r²SCAN predicts that CeTa3S6 in P6_322, no. 182 (temperature: 300) (remark: without scattering by spins) has a lattice thermal conductivity in its best direction at 300 K by the Boltzmann equation in r2SCAN of 14.30 W/(m K), a mean lattice thermal conductivity with one isotope of each element at 300 K by the Boltzmann equation in r2SCAN of 11.21 W/(m K), a lattice thermal conductivity along a at 300 K by the Boltzmann equation in r2SCAN of 14.30 W/(m K), a lattice thermal conductivity along b at 300 K by the Boltzmann equation in r2SCAN of 14.30 W/(m K) and a lattice thermal conductivity along c at 300 K by the Boltzmann equation in r2SCAN of 4.31 W/(m K).
r2SCAN+U predicts that the (211) surface of ErZr3Ru4 in Im-3m, no. 229 has a surface energy of 2.37 J/m².
r2SCAN, of the electrons alone, at long wavelengths gives CeHf3Zr4O16 in I-4m2 a birefringence of 0.083 and a refractive index of 2.291.
r²SCAN predicts that K3Bi3Ti4V2O18 in P2, no. 3 has a magnetic moment of 0.00 μB per atom.
r²SCAN predicts that the (111) surface of FeCoNi2 in P4/mmm, no. 123 has a surface energy of 2.38 J/m².
r²SCAN gives GeTeO5 in P-1, no. 2 a volume of 12.4 Å³ per atom.
HSE predicts that RbSn3Sb3 in P3m1, no. 156 has a volume of 35.8 Å³ per atom.
r²SCAN gives Li2AcAlS4 in P3121 a bulk modulus of 50 GPa.
HSE predicts that AgNiCoO4 in P2_1/m, no. 11 has a computed band gap of 1.86 eV.
r²SCAN gives HfZr7O12S4 in P222_1, no. 17 a density of 6.31 g/cm³, an energy above competing phases of 38 meV/atom and a cohesive energy of 7.08 eV/atom.
r²SCAN gives ThMnSbN in P4/nmm, no. 129 a magnetic moment of 0.00 μB per atom.
r2SCAN+U+rVV10 gives scacchite (manganese chloride) a volume of 22.9 Å³ per atom.